Compound & Symmetry & Method & Remark & Result \\
\hline
GaMgSe₂Br & P3m1, #156 & r2SCAN+rVV10 & - & crystal density 4.47 g/cc; energy relative to the most stable decomposition products 6 meV/atom; atomization energy per atom 3.50 eV atom⁻¹ \\
Fe₅Cs₄O₁₀ & C2, #5 & r2SCAN+U & - & theoretical Eg (direct) 0.22 eV \\
SrGe₄N₆ & Cm, #8 & r2SCAN & - & crystal density 5.11 g/cc; energy relative to the most stable decomposition products 19 meV/atom; atomization energy per atom 4.54 eV atom⁻¹ \\
TmNi2B2C & I4/mmm & PBE & - & bulk modulus K 190 GPa \\
Ir₂Co₂Fe & R3̄m, #166 & r2SCAN & the magnetic order is undecided & highest magnetic moment on any atom 3.08 Bohr magnetons; net magnetization 1.42 T; abs((N_↑ − N_↓)/(N_↑ + N_↓)) at EF 31 %; energy gain of the FM state over the most stable alternative spin configuration 0.3 meV per magnetic atom \\
Cd₄HgO₅ & Cm, #8 & r2SCAN & - & cell volume per atom 13.8 Å³/atom \\
CdAs₂O₆ & P3̄1m, #162 & r2SCAN & - & crystal density 5.97 g/cc; energy relative to the most stable decomposition products -65 meV/atom; atomization energy per atom 4.06 eV atom⁻¹ \\
Na2Be4SiAs2 & I4/mmm & HSEsol & - & cell volume per atom 15.3 Å³/atom \\
K2Hg3Ge2S8 & C2 & r2SCAN+rVV10 & - & G 12 GPa; modulus of elasticity in tension 31 GPa \\
MgLiF₃ & R3c, #161 & r2SCAN0 & - & magnetic moment per atom 0.00 μB per atom \\
ReMnBa₂O₆ & R3̄m, #166 & r2SCAN & - & crystal density 7.33 g/cc; energy relative to the most stable decomposition products 32 meV/atom; atomization energy per atom 5.67 eV atom⁻¹; D(EF) 0.28 per eV per atom \\
ZnSiTe₃ & C2/m, #12 & r2SCAN & - & enthalpy of formation -0.24 eV atom⁻¹ \\
GaOF & Pmmn & G0W0 from r2SCAN & - & smallest direct quasiparticle gap from G0W0 on top of r2SCAN 6.17 eV; difference between the direct and fundamental band gaps (G0W0 from r2SCAN) 0.00 eV \\
IrAsTe & Pca2₁, #29 & r2SCAN & - & bulk modulus K 151 GPa \\
NiC4N4H4 & C2/m & r2SCAN+rVV10 & - & enthalpy of formation -0.03 eV atom⁻¹ \\
Sn₂BiS₂Br₃ & Cmc2₁, #36 & r2SCAN+rVV10 & - & magnetic moment per atom 0.00 μB per atom \\
GdNaO₂ & R3̄m, #166 & r2SCAN & - & crystal density 6.15 g/cc; atomization energy per atom 5.63 eV atom⁻¹ \\
FeO₃H₃ & Cc, #9 & r2SCAN & - & highest magnetic moment on any atom 3.90 Bohr magnetons; net magnetization 0.00 T; energy gain of the FM state over the most stable alternative spin configuration -212 meV per magnetic atom \\
NaSb3O8 & P2 & r2SCAN & - & enthalpy of formation -1.58 eV atom⁻¹ \\
WFeMg₂O₆ & R3, #146 & PBE & - & cell volume per atom 10.8 Å³/atom \\
KIF6 & Pmn21 & HSE06 & - & theoretical Eg (direct) 6.02 eV \\
TlFeAs & P1̄, #2 & r2SCAN & - & magnetic moment per atom 0.00 μB per atom \\
Ta7NbS2 & P4/nmm & r2SCAN+rVV10 & - & magnetic moment per atom 0.00 μB per atom \\
Tl₁₁Cd₂Rb₅ & Amm2, #38 & r2SCAN+rVV10 & - & crystal density 7.59 g/cc; energy relative to the most stable decomposition products -20 meV/atom; atomization energy per atom 1.97 eV atom⁻¹; D(EF) 0.18 per eV per atom \\